First-principles data

Q: What does DFT (r2SCAN) give for Cs3MnH5 (cesium manganese hydride) [#140]?
A: The net magnetic moment μ is 0.0 Bohr magnetons per atom.

Task: estimate the DFT (r2SCAN) result for LiTaRhIn intermetallic [#216].
Answer: net magnetic moment μ 0.0 Bohr magnetons per atom

Task: estimate the r2SCAN+rVV10 result for hcp xenon [#194].
Answer: net magnetic moment μ 0.0 Bohr magnetons per atom

Task: estimate the DFT (r2SCAN) result for V2Os6C [P-3m1].
Answer: net magnetic moment μ 0.0 Bohr magnetons per atom